formula, system, theory, remark, result
amorphous Al2O3 with 7.2 OH per nm², "reaction OH* + PhCOOH → C7H5O2* + H2O (PhCOOH = benzoic acid), 1.11 nm² cell", ωB97M-V//r²SCAN+rVV10, r2SCAN+rVV10 missed its lab check on barriers; a lower path may exist; an unconfirmed saddle; one patch of a glass that a learned potential made; the slab has a lower form, transition-state energy referenced to the reactants at infinite separation -1.15 eV
amorphous SiO2 with 4.1 OH/nm², "reaction O-[C3H9Si]* + AlMe3 → O-AlMe2* + [C3H9Si]Me (AlMe3 = trimethylaluminium) at a full inhibitor layer of (dimethylamino)trimethylsilane (bound by SiMe3(NMe2) + H* → SiC3H9* + C2H7N; 2.8 per nm²), less one molecule per cell,, 1.45 nm² periodic slab model", rev-vdW-DF2//r²SCAN+rVV10, not checked against measurements; one patch of a glass that a learned potential made; the slab has a lower form, "transition-state energy referenced to the reactants at infinite separation 1.33 eV; energy barrier with respect to the adsorbed state 2.11 eV; reaction energy before product desorption, relative to the separated reactants -1.06 eV; energy of the separated products relative to the separated reactants -0.79 eV"
a-Si3N4 with 4.3 NH2/nm² and 4.3 NH/nm², "reaction [C5H7O2]* + RuCp2 → C5H5* + [C5H7O2]Ru(C5H5) (RuCp2 = bis(cyclopentadienyl)ruthenium) at a full inhibitor layer of acetylacetone (enol) (bound by Hacac + NH2* → C5H7O2* + NH3; 3.4 per nm²), less one molecule per cell,, 1.16 nm² periodic slab model", rev-vdW-DF2//r²SCAN+rVV10, "not checked against measurements; from a constrained structure, not a true saddle; its edge-sharing tetrahedra may be unusually reactive; one patch of a glass that a learned potential made; the slab has a lower form", transition-state energy referenced to the reactants at infinite separation 4.97 eV; energy barrier with respect to the adsorbed state 5.62 eV
clean W(110) surface, "reaction [C4H3N]H* + HfCp(NMe2)3 → [C4H3N]Hf(C5H5)(NMe2)2* + HNMe2 (HfCp(NMe2)3 = (cyclopentadienyl)tris(dimethylamido)hafnium) at a full inhibitor layer of pyrrole (bound by pyrrole → C4H4N* + ½ H2; 4.7 per nm²), 1.48 nm² periodic slab model", r²SCAN+rVV10, not checked against measurements; an unconfirmed saddle, transition-state energy referenced to the reactants at infinite separation 0.57 eV; energy barrier with respect to the adsorbed state 1.63 eV